Ni5Ir2Zn (space group Fmm2), 193Ir Mössbauer spectrum | DFT (r2SCAN) | iridium quadrupole splitting Δ -0.66 mm/s | main component Vzz of the EFG tensor at Ir -4.22 ×10²¹ V/m² | asymmetry parameter of the electric field gradient at Ir 0.32
AuPt3Si4Sr2 (space group P-4m2), gold-197 Mössbauer spectra | DFT (r2SCAN) | gold quadrupole splitting Δ 0.53 mm/s | main component Vzz of the EFG tensor at Au 5.04 ×10²¹ V/m² | asymmetry parameter of the electric field gradient at Au 0.00
AgIrPd2Sc4 (space group R-3m), iridium-193 Mössbauer spectra | DFT (r2SCAN) | iridium quadrupole splitting Δ 0.82 mm/s | main component Vzz of the EFG tensor at Ir 5.29 ×10²¹ V/m² | asymmetry parameter of the electric field gradient at Ir 0.00
AuPt2Sr8 (space group C2/m), gold-197 Mössbauer spectra | DFT (r2SCAN) | gold quadrupole splitting Δ -0.96 mm/s | main component Vzz of the EFG tensor at Au -8.62 ×10²¹ V/m² | asymmetry parameter of the electric field gradient at Au 0.55
AuBaGe2SiSr (space group Fmmm), gold-197 Mössbauer spectra | DFT (r2SCAN) | gold quadrupole splitting Δ 3.58 mm/s | main component Vzz of the EFG tensor at Au 33.3 ×10²¹ V/m² | asymmetry parameter of the electric field gradient at Au 0.31
AuCaMg3 (space group P21/m), gold-197 Mössbauer spectra | DFT (r2SCAN) | gold quadrupole splitting Δ -2.08 mm/s | main component Vzz of the EFG tensor at Au -18.9 ×10²¹ V/m² | asymmetry parameter of the electric field gradient at Au 0.45
GaIr2Ti3 (space group P4/mmm), iridium-193 Mössbauer spectra | DFT (r2SCAN) | iridium quadrupole splitting Δ 1.11 mm/s | main component Vzz of the EFG tensor at Ir 7.20 ×10²¹ V/m² | asymmetry parameter of the electric field gradient at Ir 0.00
AuBaZn (space group Immm), gold-197 Mössbauer spectra | DFT (r2SCAN) | gold quadrupole splitting Δ 2.80 mm/s | main component Vzz of the EFG tensor at Au 25.9 ×10²¹ V/m² | asymmetry parameter of the electric field gradient at Au 0.34
Au3CsS2 (space group P-3m1), gold-197 Mössbauer spectra | r²SCAN+rVV10 | gold quadrupole splitting Δ -5.00 mm/s | main component Vzz of the EFG tensor at Au -47.0 ×10²¹ V/m² | asymmetry parameter of the electric field gradient at Au 0.14
AuSSb (space group P213), gold-197 Mössbauer spectra | DFT (r2SCAN) | gold quadrupole splitting Δ -0.17 mm/s | main component Vzz of the EFG tensor at Au -1.62 ×10²¹ V/m² | asymmetry parameter of the electric field gradient at Au 0.00
CaPtAuSb2 (space group P21/m), 197Au Mössbauer spectrum | DFT (r2SCAN) | gold quadrupole splitting Δ 0.33 mm/s | main component Vzz of the EFG tensor at Au 3.03 ×10²¹ V/m² | asymmetry parameter of the electric field gradient at Au 0.26
Cs2IrK2O6 (space group C2/m), iridium-193 Mössbauer spectra | DFT (r2SCAN) | iridium quadrupole splitting Δ 4.04 mm/s | main component Vzz of the EFG tensor at Ir 26.2 ×10²¹ V/m² | asymmetry parameter of the electric field gradient at Ir 0.03
AuB5Rh8 (space group C2/m), gold-197 Mössbauer spectra | DFT (r2SCAN) | gold quadrupole splitting Δ -0.39 mm/s | main component Vzz of the EFG tensor at Au -3.62 ×10²¹ V/m² | asymmetry parameter of the electric field gradient at Au 0.19
AuGeSc (space group P-6m2), gold-197 Mössbauer spectra | DFT (r2SCAN) | gold quadrupole splitting Δ 0.05 mm/s | main component Vzz of the EFG tensor at Au 0.42 ×10²¹ V/m² | asymmetry parameter of the electric field gradient at Au 0.00
BaIrO6Tl2 (space group Pmn21), iridium-193 Mössbauer spectra | DFT (r2SCAN) | iridium quadrupole splitting Δ -3.04 mm/s | main component Vzz of the EFG tensor at Ir -19.6 ×10²¹ V/m² | asymmetry parameter of the electric field gradient at Ir 0.18
IrMoZr2 (space group P4/mmm), iridium-193 Mössbauer spectra | DFT (r2SCAN) | iridium quadrupole splitting Δ 4.07 mm/s | main component Vzz of the EFG tensor at Ir 26.4 ×10²¹ V/m² | asymmetry parameter of the electric field gradient at Ir 0.00
AuRhTe4 (space group C2/m), gold-197 Mössbauer spectra | r²SCAN+rVV10 | gold quadrupole splitting Δ -2.59 mm/s | main component Vzz of the EFG tensor at Au -24.4 ×10²¹ V/m² | asymmetry parameter of the electric field gradient at Au 0.06
As4Co3IrLa2 (space group P-4m2), iridium-193 Mössbauer spectra | DFT (r2SCAN) | iridium quadrupole splitting Δ -0.63 mm/s | main component Vzz of the EFG tensor at Ir -4.10 ×10²¹ V/m² | asymmetry parameter of the electric field gradient at Ir 0.00
AlAu2Ti (space group P4/mmm), gold-197 Mössbauer spectra | DFT (r2SCAN) | gold quadrupole splitting Δ -0.26 mm/s | main component Vzz of the EFG tensor at Au -2.48 ×10²¹ V/m² | asymmetry parameter of the electric field gradient at Au 0.00
Al4AuRu3 (space group Pmmm), gold-197 Mössbauer spectra | DFT (r2SCAN) | gold quadrupole splitting Δ 3.67 mm/s | main component Vzz of the EFG tensor at Au 34.3 ×10²¹ V/m² | asymmetry parameter of the electric field gradient at Au 0.24
AuGa2Nb (space group P4/mmm), gold-197 Mössbauer spectra | DFT (r2SCAN) | gold quadrupole splitting Δ 2.71 mm/s | main component Vzz of the EFG tensor at Au 25.6 ×10²¹ V/m² | asymmetry parameter of the electric field gradient at Au 0.00
BaAuSn2Ge (space group I4mm), 197Au Mössbauer spectrum | DFT (r2SCAN) | gold quadrupole splitting Δ -0.60 mm/s | main component Vzz of the EFG tensor at Au -5.70 ×10²¹ V/m² | asymmetry parameter of the electric field gradient at Au 0.00
AcAu3Sc4O12 (space group Im-3), 197Au Mössbauer spectrum | DFT (r2SCAN) | gold quadrupole splitting Δ 0.86 mm/s | main component Vzz of the EFG tensor at Au 7.54 ×10²¹ V/m² | asymmetry parameter of the electric field gradient at Au 0.67
AuCuSe3 (space group Pnma), gold-197 Mössbauer spectra | DFT (r2SCAN) | gold quadrupole splitting Δ 1.80 mm/s | main component Vzz of the EFG tensor at Au 15.4 ×10²¹ V/m² | asymmetry parameter of the electric field gradient at Au 0.78
Ba2IrPdGa6 (space group R-3m), 193Ir Mössbauer spectrum | DFT (r2SCAN) | iridium quadrupole splitting Δ 0.77 mm/s | main component Vzz of the EFG tensor at Ir 4.99 ×10²¹ V/m² | asymmetry parameter of the electric field gradient at Ir 0.00
Ag3AuBa6 (space group P21/m), gold-197 Mössbauer spectra | DFT (r2SCAN) | gold quadrupole splitting Δ -1.40 mm/s | main component Vzz of the EFG tensor at Au -13.2 ×10²¹ V/m² | asymmetry parameter of the electric field gradient at Au 0.16
AuBaIn2Si (space group I4mm), gold-197 Mössbauer spectra | DFT (r2SCAN) | gold quadrupole splitting Δ -1.64 mm/s | main component Vzz of the EFG tensor at Au -15.5 ×10²¹ V/m² | asymmetry parameter of the electric field gradient at Au 0.00
CaIr3Sn7 (space group R-3c), 193Ir Mössbauer spectrum | DFT (r2SCAN) | iridium quadrupole splitting Δ -1.40 mm/s | main component Vzz of the EFG tensor at Ir -8.34 ×10²¹ V/m² | asymmetry parameter of the electric field gradient at Ir 0.74
Br6IrK3 (space group P21/c), iridium-193 Mössbauer spectra | r²SCAN+rVV10 | iridium quadrupole splitting Δ 0.27 mm/s | main component Vzz of the EFG tensor at Ir 1.76 ×10²¹ V/m² | asymmetry parameter of the electric field gradient at Ir 0.20
Rb4IrF10 (space group I4/m), 193Ir Mössbauer spectrum | DFT (r2SCAN) | iridium quadrupole splitting Δ 4.22 mm/s | main component Vzz of the EFG tensor at Ir 27.4 ×10²¹ V/m² | asymmetry parameter of the electric field gradient at Ir 0.00
HfInIrNi (space group F-43m), iridium-193 Mössbauer spectra | DFT (r2SCAN) | iridium quadrupole splitting Δ 0.13 mm/s | main component Vzz of the EFG tensor at Ir 0.86 ×10²¹ V/m² | asymmetry parameter of the electric field gradient at Ir 0.00
AuRbSe2Zn (space group Cmme), gold-197 Mössbauer spectra | r²SCAN+rVV10 | gold quadrupole splitting Δ -5.05 mm/s | main component Vzz of the EFG tensor at Au -44.5 ×10²¹ V/m² | asymmetry parameter of the electric field gradient at Au 0.65